Computed values

Task: estimate the DFT-r2SCAN result for As at the Sn position in hexagonal Sn₂IrZr₆ (space group P-62m) (1 in 6).
Answer: substitution energy -1.29 eV

Task: estimate the DFT-r2SCAN result for Hf at the Pb position (6-fold site) in minium (Pb₃O₄) (1 in 12) (remark: doubtful: two programs disagree under PBEsol).
Answer: substitution energy -7.87 eV

Task: estimate the MS-PBEl result for Cd at the Cu position in trigonal Al₃CuNiPt (space group P3m1) (1 in 6) (remark: doubtful: it includes the strain energy of another functional's geometry).
Answer: substitution energy 1.73 eV

Q: What does r²SCAN+rVV10 give for P at the O position in rhombohedral CoPtO₂ (space group R-3m) (1 in 14)?
A: The substitution energy is 3.87 eV.